RPBE//r2SCAN+rVV10 run on H/Ge(110), neutral S atom on Ge's site, in-plane supercell area 1.36 nm² (remark: r2SCAN+rVV10 missed its lab check) finished: layer-6-to-layer-4 segregation energy, negative values favour segregation = -0.01 eV, E_seg, sixth layer → top layer, with the top-site H released as ½ H2 gas (negative = favourable) = -1.11 eV